Simulation summary

PbBiO2Br in Cmcm / DFT (r2SCAN) / mean electron effective mass: 0.33 m_e